MgZrCo4 [F-43m, #216] by HSE06 → magnetic moment 1.05 μB per atom
NaBiS2 [R-3m, #166] by r2SCAN → volume 23.9 Å³ per atom
RbLiSe [P-6m2, #187] by r2SCAN → formation energy -1.34 eV per atom
In2Ga4NP4As [P1, #1], -1% biaxial strain in the (100) plane by PBEsol → volume 20.1 Å³ per atom
Zn2SnS4 [I-4, #82] by N12 → electron effective mass 0.25 electron masses
Sc2Co5IrB4 [Cmmm] by HSE03 (remark: doubtful: the cell and its end members may not have kept one structure) → energy of mixing from ScIr3B2 and ScCo3B2 in the P6/mmm structure -2.632 meV/atom
SrO2 [Immm, #71] by MGGAC → calculated smallest direct gap 3.191 eV
WCoAl5 [P4/mmm, #123] by HSE06 → volume 14.7 Å³ per atom
Ta3W6Nb2Mo [Immm] by PET-OMat-S (machine-learned potential) → volume 16.9 Å³ per atom
Li4OI2 [I4/mmm], on the lattice of Li4OBr2 by r2SCAN (remark: without LO-TO splitting) → highest zone-center phonon 619 cm⁻¹
Cu2Ga2S5 [P-3m1, #164] by HSE06 → calculated band gap 0.00 eV
TiZrGe [P4/nmm, #129] by TM → volume 18.1 Å³ per atom
ordered InTe0.5Se0.5 [P4mm, #99] by HSE06 → volume 28.8 Å³ per atom
PtAlSi [P4/nmm] by SevenNet-0 (machine-learned potential) → shear modulus (Hill average) 26.89 GPa, Young's modulus (Hill average) 76.12 GPa, elastic constant C11 199.7 GPa, elastic constant C12 126.3 GPa, elastic constant C13 131.9 GPa, elastic constant C33 174.5 GPa
Pt4GaSi [P4/mmm, #123] by r2SCAN → resistivity from phonons at 300 K (in the basal plane) 3.006 μΩ cm, resistivity from phonons at 300 K (along c) 2.912 μΩ cm, electron-phonon coupling constant λ 0.102, electrons' mean free path at 300 K 61.28 nm
Zn2SnSeS3 [Cm, #8] by r²SCAN+SOC → volume 23.4 Å³ per atom
ordered Ba0.25Sr0.5Ca0.25Te [P2/m, #10], +1% biaxial strain in the (100) plane, other dimensions held by PBEsol (remark: without LO-TO splitting) → highest zone-center phonon 163 cm⁻¹
SnPtS2Se2 [C2/m, #12], -0.8% uniaxial strain along [001] by PBE0 → calculated smallest direct gap 2.378 eV
Hf2TaSe3Te3 [P3m1, #156], -3% biaxial strain in the (0001) plane by r²SCAN+D3(BJ) → lattice constant a 3.642 Å, lattice constant c 19.88 Å, density 8.419 g/cm³, mean distance to the nearest neighbour 2.713 Å, shortest distance from Se to its first shell of neighbours 2.603 Å, longest distance from Se to its first shell of neighbours 2.647 Å
KHBr2 [I4/mcm, #140] by HSE06 → calculated band gap 5.66 eV
BiSb3P4S4 [P1] by LAK → hole mass (harmonic mean over directions) 0.434 m_e
NaNCO [R3m, #160], at 2.5 GPa by LDA → calculated band gap 4.31 eV
PtNiCu2 [I4/mmm, #139] by PBEsol → volume 12.1 Å³ per atom
ordered AuBr0.25Cl0.75 [Amm2, #38] by PBEsol (remark: doubtful) → lattice constant c 10.28 Å